First-principles data

Sr4HfTiNb2O12 [I4/mmm] was studied in MACE-MPA-0 (machine-learned potential), where its V/N equals 13.4 Å3/atom.
Within r2SCAN+rVV10, neutral V_Hf (site 1 of 3) in Hf3NbS8 [P2/m] (24 atoms/cell) is found to have a DOS within ~0.4 eV of EF of 0.522 states/eV per atom.
Ba2HfZrSO5 [Imma] was studied in AM05, where its electron band mass equals 0.51 m_e.
Within r2SCAN+D3(BJ), a sheet of Mo3S4Se2 is found to have a calculated largest spacing between adjacent energy levels near the Fermi level of 1.681 eV and a calculated occupied-unoccupied gap of 1.681 eV.
Within PET-OMat-S+D3(BJ) (machine-learned potential), an ultrathin sheet of HfSn3S4Se4 [Pm] (1-layer) is found to have a cleaving energy of 0.33 J/m^2.
CrF3 (chromium(III) fluoride) [R-3c] was studied in DFT-PBE, where its lattice parameter a equals 5.044 angstrom and its length of lattice vector c equals 13.36 angstrom. In experiments on it, a = 4.98, c = 13.22 Å (trigonal).
Si2CGe [Pmn2_1] was studied in DFT-PBE, where its DOS within ~0.2 eV of EF equals 0.032 states/eV per atom.
The (010) surface of Nb2V2CN3 [Cm] (4.6 Å film) was studied in PET-MAD-S 1.6 (machine-learned potential), where its surface formation energy equals 2.83 J/m^2.
Within PBE0@PBE, a (001)-oriented surface of α-cristobalite germanium dioxide (7.2 Å thick) is found to have an ionization energy of 9.88 eV.
An ultrathin sheet of CrSBr (chromium sulfide bromide) [Pmmn] (2-layer-thick film) was studied in DFT (r2SCAN), where its ionization energy equals 6.39 eV.
Cl_Se (6-fold site) in a sheet of Bi2Se3 (bismuth selenide) (biaxial strain ε∥ = +1%, Cl doping level 8.33%) was studied in SCAN (remark: doubtful: the moment doesn't fit the electron count, so bands are partly filled on this k-mesh), where its net μ_spin per cell equals 0.556 Bohr magnetons and its largest atomic spin magnetic moment equals 0.041 Bohr magnetons.
An ultrathin sheet of Pt2SSe3 [P2/m] (1-layer) was studied in r2SCAN+D3(BJ), where its E_form equals -0.36 eV per atom.
Within revPBE, a (11-20)-oriented surface of AlN (aluminum nitride) (4.7 Å thick) is found to have a CBM depth below vacuum of 3.09 eV. Experiment gives AlN (wurtzite, P63mc) an electron affinity of 1.9 eV (298 K).
Within hybrid DFT (HSE06), a (11-20)-oriented surface of Pb2SSe [R-3m] (8.5 Å thick) is found to have an ionization energy of 5.03 eV.
Within HSE06@PBE, a (100)-oriented surface of SnGeO4 [Cmmm] (12.9 Å thick) is found to have a calculated VBM–CBM gap of 2.34 eV.
Within DFT (LDA), a (11-20)-oriented surface of HfNbCN [R3m] (7.9 Å thick) is found to have an average nearest-neighbor distance ⟨dNN⟩ of 2.104 angstrom, a film thickness (nucleus to nucleus) of 6.292 angstrom and a minimum distance between any two atoms of 2.053 angstrom.
Within DFT-PBEsol, Co_Cu in hcp copper (1 of 36 replaced) is found to have a lattice parameter a of 2.516 angstrom, a length of lattice vector c of 4.136 angstrom, a ⟨d⟩ from the doped site to its 12 NNs of 2.509 angstrom and a change in average atomic volume of -0.227 %.
Within DFT-PBE, the (110) surface of NiCu [Pm-3m] (4.0 Å film) is found to have a magnetization M of 0.24 μB/atom.
The (010) surface of CoNiSi [Pnma] (3.6 Å film) was studied in DFT-PBEsol, where its surface formation energy equals 2.48 J/m^2.
A (100)-oriented surface of CaFeCoAs2 [I-4m2] (7.8 Å thick) was studied in PW91 (remark: doubtful), where its work function equals 4.21 eV.
Sc substituting for Hf in HfSiO4 [I41/amd] (1 in 6) was studied in DFT-PBE, where its lattice parameter a equals 6.627 angstrom, its length of lattice vector c equals 6.018 angstrom, its ⟨d⟩ from the doped site to its 8 NNs equals 2.238 angstrom and its change in average atomic volume equals 0.397 %.
Within PW91, ZnSiO3 (zinc metasilicate) [R32] is found to have a ⟨ε∞⟩ of 3.841.
Within DFT-PBE, a neutral Na vacancy in NaAg2 [Fd-3m] (24-atom cell, Ag-rich) is found to have an energy of formation of 0.79 eV.
Within AM05, a (010)-oriented surface of HfWCo2Si2 [Pmc2_1] (21.2 Å thick) is found to have a work function of 3.45 eV.